The Si_Pb defect in rocksalt PbSe was studied in r²SCAN+rVV10, where its distance from the Si atom to its nearest neighbour, Se (charge +2) equals 2.28 Å and its displacement of the Si atom from the lattice site (charge +2) equals 0.82 Å.